Computed values

Task: estimate the r2SCAN result for hexagonal YCuGeH (P-6m2).
Answer: net moment 0.00 μB/atom